Calculated properties

Task: estimate the transition-state theory on HSE06-D3(BJ)//r²SCAN+rVV10 with a ωB97M-V cluster correction result for the reaction O-AlMe(OiPr)* + H2O → O-AlMe(OH)* + iPrOH (co-reactant's ligand exchange; following O-H* + AlMe2(OiPr) → O-AlMe(OiPr)* + CH4; the grafted Al is bonded to one O and one OH of the surface) on hydroxylated α-cristobalite SiO$_{2}$(101) (single silanols, 4.9 OH/nm²) (computational cell spanning 1.63 nm^2) (remark: r2SCAN+rVV10 missed its lab check on barriers; the products lie above the transition state).
Answer: log10 surface reaction rate constant (s⁻¹, from the adsorbed state, 100 °C) 7.6, log10 surface reaction rate constant (s⁻¹, from the adsorbed state, 200 °C) 8.5, log10 surface reaction rate constant (s⁻¹, from the adsorbed state, 300 °C) 9.0 and log10 surface reaction rate constant (s⁻¹, from the adsorbed state, 400 °C) 9.4

Q: What does HSE06 give for the Ga$_{\mathrm{Si}}$-B$_{\mathrm{Si}}$ associate in diamond cubic Si (overall spin moment 0 μB when the defect charge is 0, 1 μB when it is -1) (remark: the spin is unsure)?
A: The ε(0/1−) − E$_{v}$ is 0.23 eV and the E$_{c}$ − ε(0/1−) is 0.91 eV.

Task: estimate the PBEsol on HSE06 geometries result for the Sc$_{\mathrm{Ga}}$-Fe$_{\mathrm{Ga}}$ associate in wurtzite GaN (charge 0, spin 5/2, about C1 symmetry, nucleus: Ga with 4 N at 1.93 to 1.96 Å, 3.21 Å from the atom with the most spin).
Answer: C$_{Q}$(⁶⁹Ga) -4.51 MHz and integrated spin magnetization in the atom's Voronoi volume 0.016 electrons

Q: What does DD-PBE0 on HSE06 geometries give for Fe$_{\mathrm{Si}}$ in 3C-SiC (3C polytype, charge 0, spin 2, about C3v symmetry, nucleus: Si with 4 C at 1.86 to 1.89 Å, 3.09 Å from the atom with the most spin, mean of 6 alike) (remark: may be spin-contaminated; the isotropic part lacks core polarization)?
A: The isotropic ²⁹Si hyperfine parameter A$_{iso}$ is -5.81 MHz and the ²⁹Si anisotropic hyperfine parameter b (with A∥ = a + 2b) is -0.81 MHz.

Task: estimate the RPBE//rev-vdW-DF2 result for H(ads) on tetragonal MoSi$_{2}$(112) with Si termination and 6.5 Br(ads) per nm² already present (periodic surface cell of 1.24 square nanometres) (remark: the same calculation in rev-vdW-DF2 missed its lab check on clean surfaces; the surface itself rearranges; the layer has a lower arrangement that the search missed).
Answer: H$_{2}$(g)-referenced formation energy -0.03 eV and shift in adsorption energy vs. the clean surface (positive if weaker) 0.44 eV

Task: estimate the rev-vdW-DF2 result for the reaction Ru(CH3)Cp(CO)2* → Ru(cyclo[CCHCHCHCH])(CH3)(CO)2* + H* on Ru(0001) precovered with 6.3 CH3 per nm² (1.59 nm² cell) (remark: this method missed its lab check on clean surfaces' barriers; the layer rearranges into a higher form than its reference, and a lower one may exist; the search may have missed a lower arrangement of the layer).
Answer: forward activation barrier from the adsorbed reactant 0.48 eV and TS energy shift, covered minus clean surface, gas-referenced 1.89 eV

Q: What does PBEsol ΔSCF on r²SCAN geometries give for the Ti$_{\mathrm{Mg}}$-Li$_{\mathrm{Mg}}$ associate in rock-salt MgO (charge +1, atom: O with 1 Ti at 1.93 Å, 4 Mg at 2.10 to 2.26 Å and 1 Li at 2.25 Å, 1.9 Å from the defect) (remark: such values missed their lab check)?
A: The O 1s core-electron binding energy shift (ΔCEBE) relative to the pristine lattice is 0.78 eV.

Q: What does HSE06 give for La,P-codoped polar orthorhombic Hf$_{0.5}$Zr$_{0.5}$O$_{2}$ (Pca2₁) with 3.12% La and 3.12% P on the cation sites (no applied stress, random alloy modelled by one Hf$_{15}$Zr$_{15}$LaPO$_{64}$ SQS, single-domain, axis convention: 1 the longest axis, 3 parallel to P on the fluorite-referenced branch) (remark: not checked against measurements)?
A: The piezoelectric coefficient e$_{33}$ is -1.23 C m⁻², the piezoelectric coefficient e$_{31}$ is -2.05 C m⁻², the piezoelectric coefficient e$_{32}$ is -1.54 C m⁻², the piezoelectric coefficient e$_{15}$ is -0.24 C m⁻² and the piezoelectric coefficient e$_{24}$ is 0.56 C m⁻².